| Compound | System | Functional | Remark | d_min(N_ads-Hf_surf) [angstrom] |
|---|---|---|---|---|
| pyridine adsorbed on amorphous HfO2 with 6.7 OH per nm² | coverage 0.84 per nm², intact | r2SCAN+rVV10 | one small patch, and a learned potential made the glass | 2.52 |